Calculated properties

zinc-blende AsGa (space group F-43m), complex formed by a missing gallium atom and arsenic on the gallium site (v_Ga–As_Ga), charge 0, spin 1/2, about C1 symmetry, nucleus: As with 4 As at 2.48 Å, part of the defect, 4.67 Å from the atom with the most spin; DD-PBE0 on HSE06 geometries (remark: probably depends on the cell's size); ⁷⁵As nuclear quadrupole coupling constant -47.0 MHz; atomic spin population (Voronoi partitioning) 0.000 electrons